DFT results

Task: estimate the r2SCAN meta-GGA result for the (010) surface of Pt4InSb (space group C2/m) (4.0 Å film).
Answer: electron work function 4.8 eV

Q: What does HSE06@PBE give for the (11-20) surface of Ga2AlAs3 (space group P3m1) (10.0 Å film)?
A: The ionization potential is 5.5 eV.

Q: What does PET-OMat-S (machine-learned potential) give for the (110) cubic TiCo$_2$Hg surface (space group Fm$\bar{3}$m, no. 225) (t$_{film}$ = 6.4 Å)?
A: The γ$_{surf}$ is 1.5 J/m².

Q: What does r2SCAN meta-GGA give for the (11$\bar{2}$0) trigonal MgHg$_2$STe$_2$ surface (space group P3m1, no. 156) (t$_{film}$ = 8.9 Å)?
A: The ionization potential is 5.6 eV.

Task: estimate the LAK result for a two-dimensional crystal of trigonal GeSSe (space group P3m1, no. 156) (3 layers thick) (remark: doubtful).
Answer: EA 5.4 eV

Q: What does DFT-LDA give for the (010) orthorhombic PtPdGe$_2$ surface (space group Pmn2$_1$, no. 31) (t$_{film}$ = 17.2 Å)?
A: The electron work function is 4.9 eV.

Q: What does RPBE give for hexagonal NbC (space group P6$_3$/mmc, no. 194)?
A: The electronic density of states near the Fermi level (within about 0.2 eV) is 0.470 states/eV per atom and the mean carrier speed at the Fermi energy is 5.745 10⁵ m/s.

Task: estimate the HSE06 hybrid DFT result for orthorhombic Sc$_6$AlInN$_8$ (space group Pmm2, no. 25).
Answer: calculated energy gap 1.5 eV

Task: estimate the r2SCAN meta-GGA result for KRb5F6 (space group C2/m, No. 12).
Answer: ΔE$_f$ -2.9 eV atom⁻¹

Task: estimate the DFT (PBE) result for the (100) surface of InGaAlAs3 (space group Imm2) (4.2 Å film).
Answer: mean distance to the closest neighbouring atom 2.468 angstrom, slab thickness d between the centres of the outermost atoms 2.747 angstrom and shortest nearest-neighbor distance 2.419 angstrom

Q: What does DFT (PBEsol) give for a (110) thin film of V$_2$CB (~8 Å thick ({100} of the parent cubic lattice), outermost V replaced by Cr)?
A: The magnetization M is 0.0 μB/atom.

Q: What does r2SCAN meta-GGA give for a neutral Al vacancy in AlWRu (space group P3m1) (27-atom cell)?
A: The mean outward displacement of first-shell atoms from the defect site is 0.013 angstrom and the maximum atomic displacement in the host lattice is 0.063 angstrom.

Q: What does SevenNet-l3i5+D3(BJ) (machine-learned potential) give for S substituting for I in matlockite-type BaFI (space group P4/nmm) (1 in 8)?
A: The substitutional energy is 2.0 eV.

Q: What does r2SCAN meta-GGA give for the (010) MoPt2-type VPt$_2$ surface (space group Immm, no. 71) (t$_{film}$ = 7.6 Å)?
A: The electronic density of states near the Fermi level (within about 0.2 eV) is 1.045 states/eV per atom.

Q: What does rigid-ion Morse (force field) give for the (001) surface of GeSiO4 (space group P21/c) (4.7 Å film)?
A: The γ$_{surf}$ is 1.7 J/m².

Task: estimate the PBE+D3(BJ) result for the (101) tetragonal Na$_4$SSe surface (space group P4/mmm, no. 123) (t$_{film}$ = 7.7 Å).
Answer: EA 1.7 eV

Q: What does DFT (PBEsol) give for a neutral Cu interstitial in GeSi2 (space group Imm2) (30-atom cell)?
A: The calculated width of the largest electronic gap close to E$_F$ is 0.213 eV and the calculated HOMO-LUMO gap is 0.000 eV.

Q: What does DFT (PBE) give for the (001) orthorhombic CdAs surface (space group Pbca, no. 61) (t$_{film}$ = 4.1 Å)?
A: The γ$_{surf}$ is 0.3 J/m².

Q: What does SevenNet-l3i5 (machine-learned potential) give for monoclinic Sc$_2$InAl$_2$N$_5$ (space group C2/m, no. 12)?
A: The polycrystalline shear modulus in the Voigt-Reuss-Hill approximation is 97.60 GPa, the Young's modulus (Voigt–Reuss–Hill average) is 249.3 GPa, the ν$_H$ is 0.277, the polycrystalline P-wave velocity is 7.875 km/s, the v$_t$ (polycrystal) is 4.374 km/s and the Θ$_D$ (elastic) is 658.2 K.

Q: What does DFT (PBE) give for the (001) orthorhombic CoFe surface (space group Imma, no. 74) (t$_{film}$ = 16.1 Å)?
A: The γ$_{surf}$ is 2.3 J/m².

Q: What does PBE+D3(BJ) give for a two-dimensional crystal of monoclinic Pt$_3$S$_2$Se$_4$ (space group C2/m, no. 12) (2 layers thick)?
A: The ionization potential is 5.0 eV.

Task: estimate the DFT (PBEsol) result for Sb substituting for Te in Cd3ZnSe3Te (space group P3m1) (1 in 4) (remark: doubtful: the moment doesn't fit the electron count, so bands are partly filled on this k-mesh).
Answer: total spin magnetic moment of the cell 0.557 μ_B and maximum atom-resolved spin moment 0.107 μ_B

Q: What does r2SCAN+rVV10 give for a neutral vacancy on the Ge sublattice (V$_{Ge}$) (site 1 of 3) in trigonal GeSi$_3$ (space group P3m1, no. 156) (in the silicon-rich limit, using a cell of 48 atoms) (remark: doubtful: it includes the strain energy of another functional's geometry)?
A: The formation energy E$_f$ is 3.9 eV.

Q: What does HSE06 hybrid DFT give for the (0001) trigonal Te surface (t$_{film}$ = 10.0 Å)?
A: The calculated energy gap is 0.0 eV.
When bulk Te (P3121) is measured, the band gap is 0.32 eV (298 K).